DFT results

Formula, Space group, Case, Functional, Result
Mo4S7Se, "P3m1, no. 156", under biaxial strain of -0.5% in the (0001) plane, LDA, orientationally averaged effective hole mass (harmonic average) 0.917 m_0
Ba3Zr2Te7, "I4/mmm, no. 139", -, r²SCAN, E_f -1.48 eV per atom